Calculated properties

W₂RuNi in P4/mmm | DFT-LDA | density of states N(E) averaged over approximately E_F ± 0.2 eV: 0.538 states/eV per atom | average Fermi velocity: 5.102 10⁵ m/s
D03 triiron aluminide, uniaxially strained by +1.5% along [110], zero transverse strain | GGA-PBEsol | density of states N(E) averaged over approximately E_F ± 0.2 eV: 0.889 states/eV per atom | average Fermi velocity: 2.424 10⁵ m/s | spin polarization around the Fermi energy: -42.52 % | maximum atom-resolved spin moment: 2.332 Bohr magnetons | magnetocrystalline anisotropy energy (MAE, easy axis positive): 0.016 meV per atom | E_MCA/V (easy axis positive): 0.227 MJ/m³; vs observed: unstrained Fe3Al (D03, Fm-3m): ordered moment 2.14 μB (for Fe, the other Fe site, not Fe1); unstrained Fe3Al (Fe3Al-type ordered, Fm-3m): magnetic anisotropy constant -0.019 MJ/m³ (80 K, K1, annealed, ordered)
NiAg₆Al in P4/mmm | mBEEF | density of states N(E) averaged over approximately E_F ± 0.2 eV: 0.418 states/eV per atom
MnCoAl2 in P4/mmm | r²SCAN | density of states N(E) averaged over approximately E_F ± 0.2 eV: 0.574 states/eV per atom | average Fermi velocity: 4.149 10⁵ m/s | spin polarization around the Fermi energy: -12.08 % | maximum atom-resolved spin moment: 3.094 Bohr magnetons
CaCoSb₂ in P4/nmm, at 2 gigapascals | DFT-LDA | density of states N(E) averaged over approximately E_F ± 0.2 eV: 0.583 states/eV per atom | spin polarization around the Fermi energy: 7.05 % | maximum atom-resolved spin moment: 0.510 Bohr magnetons | orbital part of the moment on the most strongly magnetic element: 0.037 Bohr magnetons
Zr3Hf3GeSi2 in P-62m | r²SCAN | density of states N(E) averaged over approximately E_F ± 0.2 eV: 0.481 states/eV per atom
ordered Zr₁.₅Ti₁.₅Pb in P6̄m2 | r²SCAN | density of states N(E) averaged over approximately E_F ± 0.2 eV: 0.989 states/eV per atom
WSnS₃Se in Pm | DFT-LDA | density of states N(E) averaged over approximately E_F ± 0.2 eV: 0.227 states/eV per atom
TaVGe in Imma, -1.6% [100] uniaxial strain | HSE | density of states N(E) averaged over approximately E_F ± 0.2 eV: 0.402 states/eV per atom | strain-induced change in total energy: 3.869 meV per atom | applied uniaxial stress (σ > 0 for tension): -5.053 GPa
SrCd₅P₄ in P3̄m1 | LDA (VWN) | density of states N(E) averaged over approximately E_F ± 0.2 eV: 0.129 states/eV per atom
TaMo₂N₃ in R32 | HSE | density of states N(E) averaged over approximately E_F ± 0.2 eV: 0.417 states/eV per atom | modulus of rigidity (Hill average): 210.2 GPa | aggregate Young's modulus Y (VRH): 533.2 GPa | elastic constant C11: 659.2 GPa | elastic constant C12: 189.3 GPa | elastic constant C13: 245.7 GPa
HfZr₃NbN₅ in Imm2, [001]–[010] shear strain: +2.25% | r²SCAN | density of states N(E) averaged over approximately E_F ± 0.2 eV: 0.352 states/eV per atom | strain-induced change in total energy: 2.233 meV per atom | shear stress: 2.670 GPa